Q: What does DFT-LDA give for PbGeBiAs (No. 160) (-0.75% biaxial strain in the (10-10) plane)?
A: The density of states N(E) averaged over approximately EF ± 0.2 eV is 0.321 states/eV per atom, the Fermi velocity averaged over the Fermi surface is 10.59 10⁵ m/s, the E_strain is 1.009 meV/atom and the average in-plane normal stress (+ tensile, − compressive) is -0.861 GPa.

Q: What does GGA-PBE give for Ti3Co3Ge2Si (P-6)?
A: The density of states N(E) averaged over approximately EF ± 0.2 eV is 0.769 states/eV per atom.

Q: What does SCAN give for NiCoAl₂ (No. 123) (on the lattice of RuCoAl2)?
A: The density of states N(E) averaged over approximately EF ± 0.2 eV is 0.374 states/eV per atom, the Fermi velocity averaged over the Fermi surface is 6.358 10⁵ m/s, the spin polarization ratio near the Fermi energy is 10.33 % and the largest local magnetic moment (spin contribution) is 0.860 μ_B.

Q: What does LDA+SOC give for TaTiC₂ (No. 123)?
A: The density of states N(E) averaged over approximately EF ± 0.2 eV is 0.304 states/eV per atom and the Fermi velocity averaged over the Fermi surface is 6.758 10⁵ m/s.

Task: estimate the DFT-LDA result for Ni₃Pd (No. 225).
Answer: density of states N(E) averaged over approximately EF ± 0.2 eV 1.849 states/eV per atom, Fermi velocity averaged over the Fermi surface 1.990 10⁵ m/s, spin polarization ratio near the Fermi energy -57.39 % and largest local magnetic moment (spin contribution) 0.608 μ_B

Task: estimate the GGA-PBE result for Ni₄ZnPb (No. 187) (remark: doubtful).
Answer: density of states N(E) averaged over approximately EF ± 0.2 eV 0.679 states/eV per atom

Task: estimate the PBE+D3(BJ) result for HfSeTe (No. 156) (+2% uniaxial strain along [11-20]).
Answer: density of states N(E) averaged over approximately EF ± 0.2 eV 0.221 states/eV per atom, E_strain 2.974 meV/atom and uniaxial stress (tension positive) 1.762 GPa

Task: estimate the DFT-LDA result for Hf₂P (No. 189) (+3% biaxial strain in the (0001) plane).
Answer: density of states N(E) averaged over approximately EF ± 0.2 eV 0.905 states/eV per atom